{"compound": "TiIrSi", "space_group": "P-62m", "method": "GGA-PBEsol", "electronic density of states near the Fermi level (within about 0.4 eV) [states/eV per atom]": 0.659}
{"compound": "SnTi2", "space_group": "#194", "method": "HSE12", "electronic density of states near the Fermi level (within about 0.4 eV) [states/eV per atom]": 0.349}
{"compound": "Ti3CuZn2CdSi2", "space_group": "Amm2", "method": "SG4", "electronic density of states near the Fermi level (within about 0.4 eV) [states/eV per atom]": 0.767}
{"compound": "1T-hafnium disulfide", "space_group": "#164", "system": "Zn dopant on a Hf site, sublattice concentration 1/9", "method": "r2SCAN+D3(BJ)", "energy of substitution [eV]": 6.3}